- UPTe (I4/mmm), neutral P$_{Te}$ defect, 30-atom cell, from the pure elements: PBEsol defect formation enthalpy ΔH$_{f}$ 0.2 eV
- AlIn$_{2}$Sc$_{4}$N$_{7}$ (Cm), neutral V$_{Sc}$ defect (site 4 of 4), 42-atom cell, from the pure elements: optPBE-vdW (remark: doubtful: it includes the strain energy of another functional's geometry) defect formation enthalpy ΔH$_{f}$ 8.6 eV
- Au$_{5}$Pd$_{5}$Mg$_{2}$ (C2/m), neutral V$_{Pd}$ defect (next to 8 Au, 2 Mg and 2 Pd), 36-atom cell, from the pure elements: PBEsol defect formation enthalpy ΔH$_{f}$ 1.3 eV
- Mg2TaPd9 (P4/mmm), neutral Pd vacancy (site 3 of 4), 24-atom cell, from the pure elements: r2SCAN+SOC (remark: doubtful: it includes the strain energy of another functional's geometry) defect formation enthalpy ΔH$_{f}$ 1.6 eV
- In$_{3}$Sc$_{4}$Mg (Pmma), neutral In$_{Sc}$ defect (site 2 of 2), 32-atom cell, from the pure elements: r²SCAN defect formation enthalpy ΔH$_{f}$ 0.7 eV
- Zn$_{2}$Ag$_{5}$Mg$_{5}$ (C2/m), neutral V$_{Ag}$ defect (13-fold site), 36-atom cell, from the pure elements: PET-MAD-S 1.6 (machine-learned potential) defect formation enthalpy ΔH$_{f}$ 0.7 eV
- MoWNb$_{2}$Se$_{8}$ (P3m1), neutral V$_{Nb}$ defect (site 2 of 2), 36-atom cell, from the pure elements: r2SCAN+rVV10 defect formation enthalpy ΔH$_{f}$ 5.0 eV
- GaAlAs2 (P3m1), neutral Al vacancy (site 3 of 3), 36-atom cell, from the pure elements: PBEsol defect formation enthalpy ΔH$_{f}$ 3.7 eV
- RhTaZr$_{2}$ (P4/mmm), neutral Zr$_{Ta}$ defect, 32-atom cell, from the pure elements: r²SCAN defect formation enthalpy ΔH$_{f}$ 0.0 eV
- Sn$_{5}$Ga$_{3}$Ba$_{2}$ (P$\bar{4}$m2), neutral V$_{Sn}$ defect (site 3 of 4), 30-atom cell, from the pure elements: PBEsol defect formation enthalpy ΔH$_{f}$ 0.1 eV
- Pd$_{3}$PtTe$_{8}$ (C2/m), neutral Pt$_{Pd}$ defect (site 2 of 2), 36-atom cell, from the pure elements: HSE06 (remark: doubtful: it includes the strain energy of another functional's geometry) defect formation enthalpy ΔH$_{f}$ -0.3 eV
- Ga$_{8}$P$_{5}$As$_{3}$ (P1), neutral P$_{As}$ defect (site 2 of 3), 32-atom cell, from the pure elements: MS2 (remark: doubtful: it includes the strain energy of another functional's geometry) defect formation enthalpy ΔH$_{f}$ -0.2 eV